## hexagonal boron nitride (BN) in P-6m2
non-SCC DFTB+LJ (tight binding) results
remark: doubtful
hole conductivity effective mass (directional harmonic mean): 0.948 m_e

## monoclinic ZrSn2S6 in C2/m, sheet, 2 layers
r²SCAN+D3(BJ) results
hole conductivity effective mass (directional harmonic mean): 0.449 m_e